Computed values

cubic Y2O3 (No. 206), zirconium incorporated on the yttrium sublattice next to fluorine incorporated on the oxygen sublattice, charge -1, spin 1/2, on the Y site with 6 O at a mean 2.28 Å, about C1 symmetry, nucleus: Y with 6 O at 2.24 to 2.39 Å, 3.77 Å from the atom with the most spin by r²SCAN on HSE06 geometries (remark: hardly checked against measurements for such a metal; the orbital term is left out, and may be large; the isotropic part lacks core polarization) -> A_iso(⁸⁹Y) -24.1 MHz, ⁸⁹Y dipolar hyperfine coupling constant T (A∥ = A_iso + 2T) -3.19 MHz
monoclinic HfO2 (No. 14), yttrium incorporated on the hafnium sublattice next to magnesium incorporated on the hafnium sublattice, charge 0, spin 1/2, about C1 symmetry, nucleus: Y with 7 O at 2.16 to 2.39 Å, part of the defect, 3.23 Å from the atom with the most spin by DD-PBE0 on HSE06 geometries (remark: the isotropic part lacks core polarization) -> A_iso(⁸⁹Y) -0.68 MHz, ⁸⁹Y dipolar hyperfine coupling constant T (A∥ = A_iso + 2T) -0.81 MHz